DFT results

Within a dielectric-dependent hybrid+SOC, the interface of Ba0.5Ca0.5Sn0.5Ti0.5O3 with KNbO3, (001) orientation, at the in-plane lattice constant of SrTiO3 (remark: this method failed a lab check: barrier for electrons) is found to have a CBO (KNbO3 relative to Ba0.5Ca0.5Sn0.5Ti0.5O3) of -1.851 eV.